DFT results

When the reaction ZnEt2 → ZnEt* + Et* (dissociative adsorption) on bare Ta(110) (1.23 nm² cell) is calculated with rev-vdW-DF2//r2SCAN+rVV10 (remark: r2SCAN+rVV10 missed its lab check on barriers), the barrier height referenced to the adsorbed state is 0.03 eV, the ETS relative to separated reactants is -1.56 eV and the activation energy for the back reaction is 1.03 eV.
When the reaction O-H* + SiH3(NiPr2) → O-SiH3* + HNiPr2 (first ligand exchange) on α-quartz SiO2(0001) with 9.7 geminal silanols per nm² (1.44 nm² cell) is calculated with rev-vdW-DF2//r2SCAN+rVV10 (remark: r2SCAN+rVV10 missed its lab check on barriers; the saddle covers only part of the step), the barrier height referenced to the adsorbed state is 0.16 eV, the ETS relative to separated reactants is -0.45 eV, the Ea,rev (from adsorbed products) is 0.32 eV and the overall activation energy, largest rise from any state to a later one, with desorption included is 0.23 eV.
We ran rev-vdW-DF2//r2SCAN+rVV10 on the reaction O-H* + O-Zr(NEtMe)3* → (O)2Zr(NEtMe)2* + HNEtMe (later ligand exchange; following O-H* + Zr(NEtMe)4 → O-Zr(NEtMe)3* + HNEtMe; the grafted Zr is bonded to one O and two OH of the surface) on α-Al2O3(0001) bearing 15.3 bridging OH per nm² (hydroxylated) (lateral cell size 1.37 nm²) (remark: r2SCAN+rVV10 missed its lab check on barriers) and found that its Ea is 0.01 eV and its activation barrier for the reverse reaction, starting from the adsorbed products is 0.31 eV.
When the ligand transfer F* + Sn(acac)2 → acac* + SnF(acac), which hands acac to a top Hf atom (originally bonded to 6 F) on HfF4(100) surface (A = 1.52 nm² per surface cell) is calculated with r2SCAN+rVV10 (remark: this method missed its lab check on barriers; a lower path may exist; no saddle was found), the E(TS) − E(adsorbed state) is 0.64 eV.
When the reaction InMe3 → InMe2* + Me* (dissociative adsorption) on pristine InP(110) surface (lateral cell area of 1.47 nm²) is calculated with r2SCAN+rVV10 (remark: this method missed its lab check on barriers; a lower path may exist; no saddle was found; the barrier from the intact adsorbed state is unknown), the Ea (relative to the path's starting point) is 0.00 eV.
When the reaction Al-O + NH3 → Al-NH2 + H-O of one molecule with one Al-O bond in amorphous-phase Al3O3N (a single 1.98 Å bond taken as typical, Al under attack has 3 Al–O and 2 Al–N bonds, leaving O bridges 3 Al with angles of 88° and 123° to the attacked bond) is calculated with PBE0-D3(BJ) on r2SCAN+rVV10 geometries (remark: barely checked against measurements; a learned potential made the glass; other bonds change too; probably about 0.2 eV too low, to judge by coupled cluster on molecules; the search is unsure in glasses with a metal; next to no barrier is left with zero-point energy), the ΔE‡ relative to the molecule's lowest minimum beside the bond is 0.06 eV.
We ran rev-vdW-DF2//r2SCAN+rVV10 on the reaction H2S(g) → SH* + H* (dissociative adsorption) at two atoms of one trimer (bare As and bare As) on clean GaAs(111)B-2×2 (1.66 nm² cell) (remark: r2SCAN+rVV10 missed its lab check on barriers) and found that its barrier height referenced to the adsorbed state is 1.57 eV, its ETS relative to separated reactants is 1.34 eV and its ΔE‡_overall, largest rise from any state to a subsequent one is 1.57 eV.
When the reaction Cu(acac)2 → Cu(acac)* + acac* (dissociative adsorption) on pristine W(110) surface (lateral cell area of 1.13 nm²) is calculated with r2SCAN+rVV10 (remark: this method missed its lab check on barriers; a higher saddle may lie on the way; a lower path may exist; crowded by its periodic images; the saddle covers only a later part of the step), the barrier height referenced to the adsorbed state is 0.64 eV, the ETS relative to separated reactants is -5.53 eV and the ΔE‡_overall, largest rise from any state to a subsequent one is 0.64 eV.